{"compound": "Ba2TiS4", "space_group": "P21/m, no. 11", "method": "r²SCAN", "non-SOC r2SCAN band gap [eV]": 2.65}
{"compound": "Rb2SnSeS2", "space_group": "C2/m, no. 12", "method": "r²SCAN", "non-SOC r2SCAN band gap [eV]": 2.46}
{"compound": "Sr4SeS3", "space_group": "Pm-3m, no. 221", "method": "r²SCAN", "non-SOC r2SCAN band gap [eV]": 2.82}
{"compound": "FrTlSb", "space_group": "C2/m, no. 12", "method": "r²SCAN", "non-SOC r2SCAN band gap [eV]": 0.41}
{"compound": "CsRbAl2Br8", "space_group": "R-3, no. 148", "method": "r²SCAN", "non-SOC r2SCAN band gap [eV]": 5.15}
{"compound": "Na2Mg(SO3)2·2H2O", "space_group": "P-1, no. 2", "method": "r²SCAN", "non-SOC r2SCAN band gap [eV]": 5.65}
{"compound": "La(CN2)F", "space_group": "Cmcm, no. 63", "method": "r²SCAN", "non-SOC r2SCAN band gap [eV]": 3.12}
{"compound": "C24H16FeN10Se2", "space_group": "P-1, no. 2", "method": "r²SCAN", "non-SOC r2SCAN band gap [eV]": 1.40}
{"compound": "difluorochloronium hexafluoroarsenate", "space_group": "C2/c, no. 15", "method": "r²SCAN", "non-SOC r2SCAN band gap [eV]": 4.08}
{"compound": "Rb2Bi(IO3)5", "space_group": "Aem2", "method": "r²SCAN", "non-SOC r2SCAN band gap [eV]": 3.44}
{"compound": "K6MgS4", "space_group": "P63mc, no. 186", "method": "r²SCAN", "non-SOC r2SCAN band gap [eV]": 2.85}
{"compound": "Ti3TeS8", "space_group": "R-3m, no. 166", "method": "r²SCAN", "non-SOC r2SCAN band gap [eV]": 0.61}